Li2CoGeS4 [Pc], (010) surface, ending in LiCoS2 over S; r²SCAN; on-site magnetic moment μ of the outermost Co atoms 2.31 μ_B
FeRuO<sub>4</sub> [P2<sub>1</sub>/c, #14], (11-1) surface plane, outermost layer 0.25 O (out of O), subsurface O, from the bulk band edges; r²SCAN; E<sub>vac</sub> − E<sub>CBM</sub> 6.51 eV
AuSeO<sub>3</sub> [P-1, #2], F<sub>O</sub>, Wyckoff position 2i (0.39, 0.06, 0.82), chemical potentials set by the decomposition products; r²SCAN+rVV10 with HSE06 band edges; energy of defect formation with the Fermi level at the gap centre 1.16 eV
Sr<sub>3</sub>Al<sub>3</sub>Ge<sub>2</sub>SbO<sub>14</sub> [P321, #150], F<sub>O</sub>, 2d site at (1/3, 2/3, 0.82), at the chemical potential limit minimizing the defect formation energy; r²SCAN with HSE06 band edges; energy of defect formation with the Fermi level at the gap centre 0.61 eV
C6H6CdN8O4 [C2/c], (001) surface, ending in O (out of CO2N2) over CON2 (out of CO2N2), H, CNH, NH, CdC2, NH, CNH, H and CO2N2, from the bulk band edges; r²SCAN+rVV10; E<sub>vac</sub> − E<sub>CBM</sub> 3.32 eV
BaAs<sub>2</sub>O<sub>6</sub> [C2/c, #15], N<sub>O</sub>, at (0.18, 0.38, 0.04), Wyckoff 8f, defect E<sub>form</sub> minimized over allowed chemical potentials; r²SCAN with HSE06 band edges; energy of defect formation with the Fermi level at the gap centre 3.80 eV
cuprous aluminum tetrachloride [P-42c, #112], Ni<sub>Cu</sub>; r²SCAN with HSE06 band edges; PL FWHM (300 K, electron capture, initial charge +1) 0.33 eV
cristobalite-like GeSe2 [I-42d], interstitial Ge, in the growth that favours it most; r²SCAN+rVV10 with HSE06 band edges; defect formation energy ΔH<sub>D</sub>,q (q = +4, E<sub>F</sub> = E<sub>V</sub>) 0.26 eV; defect formation energy ΔH<sub>D</sub>,q (q = +3, E<sub>F</sub> = E<sub>V</sub>) 0.25 eV; defect formation energy ΔH<sub>D</sub>,q (q = +2, E<sub>F</sub> = E<sub>V</sub>) -0.38 eV; defect formation energy ΔH<sub>D</sub>,q (q = +1, E<sub>F</sub> = E<sub>V</sub>) 0.97 eV; defect formation energy ΔH<sub>D</sub>,q (q = 0, E<sub>F</sub> = E<sub>V</sub>) 1.92 eV; defect formation energy ΔH<sub>D</sub>,q (q = -1, E<sub>F</sub> = E<sub>V</sub>) 3.72 eV
zinc rhodium oxide spinel, Cl<sub>O</sub>; r²SCAN with HSE06 band edges; zero-phonon line (ZPL) for hole capture at q = 0 2.27 eV; relaxation energy for hole capture in charge state 0 0.14 eV; E<sub>em</sub> (radiative h⁺ capture, initial charge 0) 2.13 eV; FWHM at room temperature of the luminescence from hole capture by a centre of charge 0 0.20 eV
Co<sub>4</sub>Pt<sub>5</sub> [I4/mmm, #139], dilute Zn solute; r²SCAN (remark: it replaces Co; with a chemical potential of -0.1 eV for the replaced atom); E<sub>sol</sub> relative to the pure solute element -0.74 eV
CaAl2SiO6 [Cc], Ce on Ca's site; r²SCAN with HSE06 band edges (remark: further charges may be stable); ε(2+/1+) − E<sub>v</sub> 2.20 eV; E<sub>c</sub> − ε(2+/1+) 4.45 eV; ε(1+/0) − E<sub>v</sub> 5.75 eV; E<sub>c</sub> − ε(1+/0) 0.90 eV
MgZn<sub>2</sub>Se<sub>3</sub> [Cc, #9], Mg<sub>Zn</sub>, Wyckoff site 4a, (x, y, z) = (0.0, 0.25, 0.5), atomic chemical potentials minimizing the defect formation energy; r²SCAN with HSE06 band edges; defect formation energy ΔH<sub>D</sub>,q (q = 0, E<sub>F</sub> = E<sub>V</sub>) 0.03 eV